According to PBEsol, Al2AsInP2 (space group P3m1) has a unit-cell parameter a of 4.013 Å, a c of 9.832 Å, a ρ_calc of 3.702 g/cm3, an average nearest-neighbor distance of 2.419 Å and a shortest interatomic contact of 2.355 Å.
According to SevenNet-l3i5 (machine-learned potential), a sheet of Ti2SnS3Se3 (remark: doubtful: the cell and its end members may not have kept one structure) has a mixing enthalpy ΔH_mix with respect to TiSSe and SnSSe in the same 2D structure of 14.66 meV atom⁻¹.
At the rev-vdW-DF2 level, GeSe2Sn (space group Pmn2_1) shows a unit-cell parameter a of 4.030 Å, a unit-cell edge length b of 11.27 Å, a c of 4.462 Å, a ρ_calc of 5.724 g/cm3, an average nearest-neighbor distance of 2.688 Å and a mean Se–neighbor distance (3 nearest neighbors) of 2.710 Å.
In experiments on the (001) surface of Ni (Fm-3m), the work function is 5.22 eV ((001) face). According to PBEsol, a (0 0 1)-oriented surface of face-centered cubic Ni (8.7 Å thick film) has a work function of 5.1 eV.
At the r2SCAN level, N-site C (C_N) (site 6 of 6) in GaInN2 (space group Cm) (1 of 18 replaced) shows a total spin magnetic moment of the cell of 1 Bohr magnetons and a maximum local spin moment of 0.366 Bohr magnetons.
At the PBE level, Ba2Ca2Li3MgZn4 (space group Pm) shows a density of states N(E) averaged over approximately EF ± 0.4 eV of 0.671 states/eV per atom and a mixing energy relative to BaCaMg2Zn2 and BaCaLi2Zn2 in the Amm2 structure of -2.277 meV atom⁻¹.
According to PBEsol, a (1 1 0)-oriented surface of chalcopyrite MgP2Si (4.1 Å thick film) has an average nearest-neighbor distance of 2.234 Å, a film thickness measured between the outermost atomic centers of 2.992 Å and a shortest interatomic contact of 2.123 Å.
At the PBEsol level, a (10-10)-oriented surface of Al2NbRu4Ti (space group R-3m) (3.7 Å thick film) shows a surface formation energy of 3.0 J/m^2.